DFT results

(111) face of bare nickel, ordered monolayer of the alkyne C8H6 (R-C≡CH → RCC* + ½ H2, R = phenyl), 3.85 molecules per nm², 2 per cell | rev-vdW-DF2 (remark: not checked against measurements; uncertain by about 0.2 μB) | FM slab spin moment difference, coated minus uncoated -1.5 μB per molecule
bare Co(0001), ordered monolayer of the carboxylic acid C11H5F17O2 (R-COOH → RCOO* + ½ H2, R = 1H,1H,2H,2H-perfluorodecyl), 2.72 molecules per nm², 1 per cell | rev-vdW-DF2 (remark: not checked against measurements; uncertain by about 0.2 μB) | FM slab spin moment difference, coated minus uncoated -0.1 μB per molecule